Calculated properties

r2SCAN meta-GGA run on tetragonal Al5FeSc (P4/mmm, no. 123) finished: d ln M/d ln V = 2.20, bulk modulus B = 97.2 GPa
r2SCAN+U run on trigonal AlInO8W2 (P-3m1, no. 164) finished: d_NN(W–O) = 1.74 Å, d_NN(Al–O) = 1.89 Å, d_NN(In–O) = 2.94 Å